{"compound": "Ni", "system": "(111) surface, 4.1 Å thick layer", "method": "GGA-PBE", "net moment [μB/atom]": 0.70}
{"compound": "Fe₃Ni₂", "space_group": "C2/m, no. 12", "system": "(110) surface, 7.5 Å thick layer", "method": "GGA-PBEsol", "net moment [μB/atom]": 1.88}
{"compound": "SbVO4", "space_group": "I-4m2", "method": "HSEsol", "remark": "not the ground state", "net moment [μB/atom]": 0.33}
{"compound": "Mn₂FeGe", "space_group": "Ama2, no. 40", "method": "GGA-PBEsol", "net moment [μB/atom]": 1.17}
{"compound": "Mn₃Ga", "space_group": "P-6m2, no. 187", "method": "GGA-PBEsol", "net moment [μB/atom]": 0.33, "expt.": "Mn3Ga (D022, I4/mmm): saturation moment per atom 0.26 μB"}
{"compound": "CdI2-type CoO₂", "system": "nanosheet, 2-layer slab", "method": "LDA", "net moment [μB/atom]": 0.28}
{"compound": "EuS", "space_group": "Fm-3m, no. 225", "system": "(001) surface, 8.6 Å thick layer", "method": "GGA-PBEsol", "net moment [μB/atom]": 3.48}
{"compound": "MnFeGa2F10", "space_group": "C2/m", "method": "PBE+U", "net moment [μB/atom]": 0.64}
{"compound": "MnI2", "space_group": "P-3m1", "system": "sheet, 3 layers", "method": "LDA", "remark": "not the ground state", "net moment [μB/atom]": 1.67}
{"compound": "BaCuCoAs₂", "space_group": "I-4m2, no. 119", "system": "(100) surface, 6.2 Å thick layer", "method": "GGA-PBE", "net moment [μB/atom]": 0.00}
{"compound": "RhCo", "space_group": "R-3m, no. 166", "method": "GGA-PBEsol", "net moment [μB/atom]": 1.17}
{"compound": "KTiZr₂O₆", "space_group": "Amm2, no. 38", "method": "r²SCAN", "net moment [μB/atom]": 0.10}
{"compound": "Pt₂Co₃Ni₃", "space_group": "C2/m, no. 12", "method": "optB86b-vdW", "remark": "doubtful", "net moment [μB/atom]": 0.98}
{"compound": "Co₂Ir₂C", "space_group": "P4/mmm, no. 123", "method": "GGA-PBE", "net moment [μB/atom]": 0.86}
{"compound": "PtNi₂", "space_group": "I4/mmm, no. 139", "system": "(110) surface, 5.6 Å thick layer", "method": "GGA-PBEsol", "net moment [μB/atom]": 0.62}
{"compound": "Cr₃Si", "space_group": "Fm-3m, no. 225", "method": "GGA-PBE", "remark": "doubtful", "net moment [μB/atom]": 0.44}